Compound; Symmetry; System; Method; Remark; Work function Φ [eV]
Ta4AuSiC2; P-6m2; (11-20) surface, 4.8 Å film; SOGGA; -; 4.18
SrRuGe3(11-20) surface; #194; thickness t = 12.3 Å; r2SCAN meta-GGA; -; 4.11
Ti2Pd2GaBi(110) surface; #122; thickness t = 6.5 Å; HSE03; doubtful: the run may have ended in a false, metastable or unconverged electronic or spin state; 4.08
Mg2LaAs2; -; (10-11) thin film, ~10 Å thick, indexed on the ordered crystal's axes, outermost As replaced by Bi; WC; -; 4.34
SnHgSe2; #160; two-dimensional structure, layer count 2; DFT-LDA; doubtful; 4.60
VMoRu; P4/nmm; (101) surface, 11.5 Å film; HSE06 hybrid DFT; -; 3.93
Sc6MoAs2(10-10) surface; #189; thickness t = 6.3 Å; DFT (PBEsol); -; 3.04
NbIr2(001) surface; #141; thickness t = 12.0 Å; N12; -; 4.54
Ti2Rh(110) surface; #139; thickness t = 4.3 Å; r²SCAN+D3(BJ)-ATM; -; 4.17
Sc5CN4(110) surface; #87; thickness t = 10.1 Å; MVS; -; 3.69
PdHg(110) surface; #198; thickness t = 11.0 Å; BLYP; -; 3.80
Cr4Al(110) surface; #87; thickness t = 9.0 Å; DFT (PBEsol); -; 3.93